Calculated properties

crystal & symmetry & case & functional & remark & result \\
\hline
trigonal NiZnTe$_{2}$ (10$\bar{1}$0) surface & #164 & 14.6 Å film & PET-OMat-S (machine-learned potential) & - & surface formation energy 0.17 J/m^2 \\
NiAs-type SnCu & P63/mmc & (10-10) surface, 14.3 Å film & PET-OMat-S (machine-learned potential) & - & surface formation energy 0.69 J/m^2 \\
W2SSe3 & C2/m & - & PET-MAD-S 1.6+D3(BJ) (machine-learned potential) & - & heat of formation -0.72 eV atom⁻¹ \\
orthorhombic Ag$_{3}$Au & #59 & - & DFT-PBE & - & DOS within ~0.2 eV of E$_{F}$ 0.234 states/eV per atom \\
Ge4H & - & sheet, with Cl for the outermost H & DFT-PBEsol & - & electron affinity 5.71 eV \\
orthorhombic ordered Zr$_{0.5}$Ti$_{0.5}$Pb & #51 & - & TPSS & doubtful & DOS within ~0.4 eV of E$_{F}$ 0.679 states/eV per atom \\
rhombohedral BiTlTe$_{2}$ (10$\bar{1}$0) surface & #166 & 5.3 Å film & DFT-PBE & - & electron affinity 4.61 eV \\
beta-ZrSi & #63 & neutral Zr$_\text{Si}$ defect, 28-atom cell, Zr-rich & PET-MAD-S 1.6 (machine-learned potential) & - & E$_{form}$ 1.85 eV \\
rhombohedral Sb & R-3m & - & DFT-PBE & doubtful & DOS within ~0.2 eV of E$_{F}$ 0.085 states/eV per atom \\
monoclinic SnPBr & #8 & - & PBE0@PBE & - & calculated energy gap 1.54 eV \\
calcite-type GaBO$_{3}$ & - & Ge$_\text{Ga}$ defect, 1 in 8 & DFT-r2SCAN & - & cell parameter a 4.591 Å; unit cell dimension c 14.31 Å; average distance from the dopant site to its 6 nearest neighbors 2.075 Å; volumetric strain based on volume per atom 1.632 % \\
Cd2Zn2SnGeO8 & Pmm2 & - & DFT-PBE & - & volume per atom 12.7 A^3/atom \\